Simulation summary

| Crystal | Symmetry | System | Theory | Electric field gradient Vzz at the Zn site [10²¹ V/m²] | Zinc quadrupole asymmetry parameter | ⁶⁷Zn quadrupolar coupling constant (CQ) [MHz] | Frequency of the uppermost NQR line of zinc-67 [MHz] |
|---|---|---|---|---|---|---|---|
| Hf1 N2 Zn1 | #156 | element: Zn | DFT (PBE) | -6.07 | 0.00 | 17.90 | 5.37 |